DFT results

InGaZnO4 in P2/m, magnesium substitutional on zinc neighboring a tin substitutional on gallium (Mg_Zn–Sn_Ga), Ga and Zn ordered in rows, charge +1, atom: O with 1 Ga at 1.91 Å, 1 Mg at 1.99 Å, 1 Sn at 1.99 Å and 1 Zn at 2.41 Å, 2.0 Å from the defect by PBEsol ΔSCF on r2SCAN geometries (remark: such values missed their lab check) => O 1s XPS chemical shift vs. the equivalent site in the defect-free crystal 0.61 eV, O 1s BE shift referenced to the mean over O sites in the pristine host 0.88 eV